| Formula | Symmetry | System | measured | Functional | Result |
|---|---|---|---|---|---|
| antifluorite Li6CoO4 | - | Mn(Li) center (site 2 of 2), x_Mn = 8.33% | - | HSE | cell length a 6.596 Å; lattice constant c 4.618 Å; mean dopant–neighbour distance over the 4 closest atoms 2.173 Å; ΔV/V (per-atom volumes) 3.104 % |
| rubidium hexachlorotellurate | I4/m | - | Rb2TeCl6 (K2PtCl6 type, Fm-3m): density 3.16 g/cm³ (298 K, under carbon tetrachloride, pycnometry) | HSE | cell length a 7.364 Å; lattice constant c 10.63 Å; calculated density 2.945 g/cm³; mean nearest-neighbor separation 2.747 Å; smallest interatomic separation 2.535 Å |